Calculated properties

When Zn (Fm-3m) is calculated with rSCAN, the calculated band gap is 0.00 eV. When Zn (phase not stated) is measured, the band gap is 0 eV (a metal, no gap).
We ran HSE06 on VNbO<sub>5</sub> (Cm, #8) and found that its calculated band gap is 3.13 eV.
When the (010) surface of CdV2O6 (C2/m) (7.2 Å film) is calculated with GGA-PBEsol, the calculated band gap is 2.77 eV.
We ran r²SCAN on the (110) surface of CoMnTaSc (P4mm, #99) (10.8 Å thick film) (remark: doubtful) and found that its calculated band gap is 0.00 eV.